Crystal; Space group; System; Method; Remark; Result
Ga3Mg6Si2Ge; C2, #5; -1.6% biaxial strain in the (001) plane; DFT-r2SCAN; -; "longest distance from Mg to its first shell of neighbours 2.928 Å; strain normal to the (001) plane 1.046 %"
MgB2C2; Pnnm, #58; at 15 GPa; DFT-r2SCAN; -; "longest distance from Mg to its first shell of neighbours 2.374 Å; change in volume -9.668 %"
Cd2Mg4TeSe5; P1, #1; -1% uniaxial strain along [001]; DFT-PBEsol; -; "longest distance from Mg to its first shell of neighbours 2.756 Å; mean transverse strain 0.355 %"
ordered Mg0.5Zn0.5S; Pna2_1, #33; +0.5% biaxial strain in the (001) plane; DFT-r2SCAN; -; "longest distance from Mg to its first shell of neighbours 2.458 Å; strain normal to the (001) plane -0.391 %"
SrMg2Ti2O7; Imm2; at 12 GPa; DFT-r2SCAN; -; "longest distance from Mg to its first shell of neighbours 2.143 Å; change in volume -6.935 %"
Pb2ZnMgBr8; C2/m, #12; -3% uniaxial strain along [010]; r²SCAN+D3(BJ); -; "longest distance from Mg to its first shell of neighbours 2.708 Å; mean transverse strain 0.657 %"
WMoSc2Mg2O8; C2/m, #12; at 10 GPa; DFT-HSE06; not the ground state; "longest distance from Mg to its first shell of neighbours 1.940 Å; change in volume -5.320 %"
HgCd2MgS4; Pm, #6; +1.2% uniaxial strain along [001]; DFT-r2SCAN; -; "longest distance from Mg to its first shell of neighbours 2.470 Å; mean transverse strain -0.428 %"
Pt2CdZnMg2O8; Imm2, #44; +1% uniaxial strain along [010]; DFT-r2SCAN; -; "longest distance from Mg to its first shell of neighbours 2.135 Å; mean transverse strain -0.362 %"
Mg2GeO4; Imma, #74; +1% uniaxial strain along [001]; DFT-HSE06; -; "longest distance from Mg to its first shell of neighbours 2.143 Å; mean transverse strain -0.252 %"
ordered Mg0.6Zn0.4O; C2/m, #12; -0.75% biaxial strain in the (010) plane; DFT-HSE06; -; "longest distance from Mg to its first shell of neighbours 2.109 Å; strain normal to the (010) plane 0.445 %"
Mg2BaO3; Immm, #71; -; DFT-PBEsol; -; longest distance from Mg to its first shell of neighbours 2.105 Å
orthorhombic MgSiN2; Pna21; +2.25% biaxial strain in the (100) plane; DFT-r2SCAN; -; "longest distance from Mg to its first shell of neighbours 2.163 Å; strain normal to the (100) plane -1.458 %"
CaTi2O4-type Al2MgO4; -; +0.5% uniaxial strain along [001]; DFT-r2SCAN; -; "longest distance from Mg to its first shell of neighbours 2.200 Å; mean transverse strain -0.104 %"
ZnHgMg2Te4; Pmm2, #25; +1.6% biaxial strain in the (100) plane; DFT-r2SCAN; -; "longest distance from Mg to its first shell of neighbours 2.824 Å; strain normal to the (100) plane -1.271 %"
ordered Mg0.6Zn0.2Cd0.2; Imm2, #44; -; DFT-r2SCAN; -; longest distance from Mg to its first shell of neighbours 3.368 Å
MgCa4Te5; Immm, #71; -1% biaxial strain in the (001) plane; DFT-r2SCAN; -; "longest distance from Mg to its first shell of neighbours 3.133 Å; strain normal to the (001) plane 0.636 %"
Cd2MgSeSTe; Cm, #8; +2% biaxial strain in the (001) plane; DFT-HSE06; -; "longest distance from Mg to its first shell of neighbours 2.780 Å; strain normal to the (001) plane -2.375 %"
V2Mg2O7; C2/m, #12; -0.5% biaxial strain in the (100) plane; DFT-r2SCAN; -; "longest distance from Mg to its first shell of neighbours 2.190 Å; strain normal to the (100) plane 0.590 %"
Mg6SO3Se2; P1, #1; +1% biaxial strain in the (100) plane; DFT-r2SCAN; -; "longest distance from Mg to its first shell of neighbours 2.219 Å; strain normal to the (100) plane -0.690 %"
CaMg2CdO4; Cmmm; -3% biaxial strain in the (001) plane; DFT-r2SCAN; -; "longest distance from Mg to its first shell of neighbours 2.259 Å; strain normal to the (001) plane 2.145 %"
ordered MgS0.6Se0.4; Cm, #8; -2.4% biaxial strain in the (001) plane; DFT-r2SCAN; -; "longest distance from Mg to its first shell of neighbours 2.558 Å; strain normal to the (001) plane 2.801 %"
SnPb2MgS4; P2/m, #10; +1.2% uniaxial strain along [100]; DFT-r2SCAN; -; "longest distance from Mg to its first shell of neighbours 2.739 Å; mean transverse strain -0.337 %"
Mg2NiO3; Immm; -0.5% uniaxial strain along [100]; DFT-HSE06; -; "longest distance from Mg to its first shell of neighbours 2.098 Å; mean transverse strain 0.106 %"